the process HNiPr2(g) + e⁻ → NiPr2(g) + H⁺(g) + 2e⁻ (parent molecule: diisopropylamine) was studied in CCSD(T)//ωB97X-D3(BJ), where its thermochemical threshold energy at 0 K equals 17.58 eV.
Within PBE0-D3(BJ)//ωB97X-D3(BJ), the gas-phase dissociative electron attachment e⁻ + ZnCl(iPr-amd) → Zn(iPr-amd)⁻ + Cl (iPr-amd: N,N'-diisopropylacetamidinato) (remark: not checked against measurements) is found to have a thermochemical threshold energy at 0 K of 3.72 eV.
Within PBE0-D3(BJ)//ωB97X-D3(BJ), the gas-phase dissociative electron attachment e⁻ + MoO2Cl2(py) → MoOCl2(py)⁻ + O (py: pyridine) (remark: not checked against measurements) is found to have a thermochemical threshold energy at 0 K of 3.66 eV.
the process CHI(g) + e⁻ → CI(g) + H⁺(g) + 2e⁻ was studied in CCSD(T)//ωB97X-D3(BJ) (remark: a ground state's spin is unsure; spin-contaminated), where its thermochemical threshold energy at 0 K equals 17.01 eV.
the gas-phase dissociative ionization e⁻ + AlMe(NH2)2 → Al(NH2)2⁺ + CH3 + 2 e⁻ was studied in r2SCAN-D4//ωB97X-D3(BJ) (remark: not checked against measurements), where its thermochemical threshold energy at 0 K equals 10.11 eV.
the gas-phase dissociative ionization e⁻ + GaH(NMe2) → GaH⁺ + NMe2 + 2 e⁻ was studied in ωB97M-V//ωB97X-D3(BJ) (remark: not checked against measurements), where its thermochemical threshold energy at 0 K equals 9.99 eV.
Within B2GP-PLYP-D3(BJ)//ωB97X-D3(BJ), the reaction MoOCl(NH2)(g) + e⁻ → MoO(NH2)⁺(g) + Cl(g) + 2e⁻ (remark: not checked against measurements; a ground state's spin is unsure) is found to have a thermochemical threshold energy at 0 K of 11.98 eV.
the gas-phase dissociative electron attachment e⁻ + AlH2Cl → AlHCl + H⁻ was studied in ωB97M-V//ωB97X-D3(BJ) (remark: not checked against measurements), where its thermochemical threshold energy at 0 K equals 2.84 eV.
Within PBE0-D3(BJ)//ωB97X-D3(BJ), the gas-phase dissociative ionization e⁻ + CuCl(NCMe) → CuCl⁺ + MeCN + 2 e⁻ (NCMe: acetonitrile) (remark: not checked against measurements) is found to have a thermochemical threshold energy at 0 K of 11.76 eV.
the process FeOBr2(g) + e⁻ → FeOBr(g) + Br⁺(g) + 2e⁻ was studied in B2GP-PLYP-D3(BJ)//ωB97X-D3(BJ) (remark: not checked against measurements; the double hybrid and the other functionals disagree; spin-contaminated), where its thermochemical threshold energy at 0 K equals 12.44 eV.
the gas-phase dissociative electron attachment e⁻ + WHF5 → WHF4⁻ + F was studied in ωB97M-V//ωB97X-D3(BJ) (remark: not checked against measurements), where its thermochemical threshold energy at 0 K equals 1.85 eV.
the gas-phase dissociative ionization e⁻ + Ge(SiH3)4 → Ge(SiH3)3⁺ + SiH3 + 2 e⁻ was studied in PBE0-D3(BJ)//ωB97X-D3(BJ) (remark: not checked against measurements), where its thermochemical threshold energy at 0 K equals 10.02 eV.
the gas-phase dissociative ionization e⁻ + SnCl3(dmae) → SnCl3 + dmae⁺ (rearranged) + 2 e⁻ (dmae: 2-dimethylaminoethoxo) was studied in r2SCAN-D4//ωB97X-D3(BJ) (remark: not checked against measurements), where its thermochemical threshold energy at 0 K equals 8.52 eV.
Within PBE0-D3(BJ)//ωB97X-D3(BJ), the gas-phase dissociative electron attachment e⁻ + SnH3(OSiMe3) → SnH2(OSiMe3) + H⁻ (remark: not checked against measurements) is found to have a thermochemical threshold energy at 0 K of 2.44 eV.
the MoO(NH2)⁺ + NH2 + 2e⁻ channel in electron ionization of gas-phase MoO(NH2)2 was studied in r2SCAN-D4//ωB97X-D3(BJ) (remark: not checked against measurements; a ground state's spin is unsure), where its thermochemical threshold energy at 0 K equals 11.14 eV.
the gas-phase dissociative electron attachment e⁻ + AsH2(SMe) → AsH(SMe)⁻ + H was studied in B2GP-PLYP-D3(BJ)//ωB97X-D3(BJ) (remark: not checked against measurements), where its thermochemical threshold energy at 0 K equals 1.47 eV.
Within CCSD(T)//ωB97X-D3(BJ), the gas-phase dissociative electron attachment e⁻ + InH2(NEt2) → InH2 + NEt2⁻ (remark: not checked against measurements) is found to have a thermochemical threshold energy at 0 K of 2.06 eV.
the gas-phase dissociative electron attachment e⁻ + MoMe6 → MoMe5 + CH3⁻ was studied in PBE0-D3(BJ)//ωB97X-D3(BJ) (remark: not checked against measurements), where its thermochemical threshold energy at 0 K equals 0.91 eV.
the gas-phase dissociative ionization e⁻ + Si(nPr)(OMe)2 → Si(OMe)2⁺ + nPr + 2 e⁻ was studied in ωB97M-V//ωB97X-D3(BJ) (remark: not checked against measurements), where its thermochemical threshold energy at 0 K equals 10.01 eV.
Within B2GP-PLYP-D3(BJ)//ωB97X-D3(BJ), the reaction SiCl3(SH)(g) + e⁻ → SiCl2(SH)⁺(g) + Cl(g) + 2e⁻ (remark: not checked against measurements) is found to have a thermochemical threshold energy at 0 K of 11.90 eV.
the Ni(PF3)2⁺ + PF3 + 2e⁻ channel in electron ionization of gas-phase Ni(PF3)3 was studied in PBE0-D3(BJ)//ωB97X-D3(BJ) (remark: not checked against measurements; the double hybrid and the other functionals disagree), where its thermochemical threshold energy at 0 K equals 8.80 eV.
Within ωB97M-V//ωB97X-D3(BJ), the gas-phase DEA reaction HfO(OH)2 + e⁻ → Hf(OH)2 + O⁻ (remark: not checked against measurements) is found to have a thermochemical threshold energy at 0 K of 5.31 eV.
the gas-phase ion-pair formation e⁻ + RhMeF → RhMe⁺ + F⁻ + e⁻ was studied in B2GP-PLYP-D3(BJ)//ωB97X-D3(BJ) (remark: not checked against measurements; spin-contaminated), where its thermochemical threshold energy at 0 K equals 8.43 eV.
Within r2SCAN-D4//ωB97X-D3(BJ), the gas-phase dissociative electron attachment e⁻ + FeS → Fe + S⁻ (remark: not checked against measurements) is found to have a thermochemical threshold energy at 0 K of 1.78 eV.
the fragmentation of gaseous AlH2(NH2) into AlH2 and NH2⁻ upon electron capture was studied in B2GP-PLYP-D3(BJ)//ωB97X-D3(BJ) (remark: not checked against measurements), where its thermochemical threshold energy at 0 K equals 3.98 eV.
Within PBE0-D3(BJ)//ωB97X-D3(BJ), the gas-phase dissociative electron attachment e⁻ + AlEt2Cl → AlEt2⁻ + Cl (remark: not checked against measurements) is found to have a thermochemical threshold energy at 0 K of 4.27 eV.
the gas-phase ion-pair formation e⁻ + CMe2 → CMe⁺ + CH3⁻ + e⁻ was studied in ωB97M-V//ωB97X-D3(BJ) (remark: not checked against measurements; a ground state's spin is unsure), where its thermochemical threshold energy at 0 K equals 11.86 eV.
the electron-induced heterolytic cleavage WHCl3 → WHCl2⁺ + Cl⁻ in the gas phase was studied in PBE0-D3(BJ)//ωB97X-D3(BJ) (remark: not checked against measurements), where its thermochemical threshold energy at 0 K equals 8.89 eV.
the gas-phase dissociative ionization e⁻ + MoOCl(OMe) → MoCl(OMe)⁺ + O + 2 e⁻ was studied in B2GP-PLYP-D3(BJ)//ωB97X-D3(BJ) (remark: not checked against measurements), where its thermochemical threshold energy at 0 K equals 14.22 eV.
the reaction PF3(g) + e⁻ → PF2⁺(g) + F(g) + 2e⁻ was studied in B2GP-PLYP-D3(BJ)//ωB97X-D3(BJ) (remark: not checked against measurements), where its thermochemical threshold energy at 0 K equals 14.40 eV.
Within B2GP-PLYP-D3(BJ)//ωB97X-D3(BJ), the electron-induced heterolytic cleavage TiHF3 → TiF3⁺ + H⁻ in the gas phase (remark: not checked against measurements) is found to have a thermochemical threshold energy at 0 K of 11.15 eV.
the gas-phase dissociative electron attachment e⁻ + GeMe3(dmae) → GeMe2(dmae) + CH3⁻ (dmae: 2-dimethylaminoethoxo) was studied in ωB97M-V//ωB97X-D3(BJ) (remark: not checked against measurements), where its thermochemical threshold energy at 0 K equals 3.28 eV.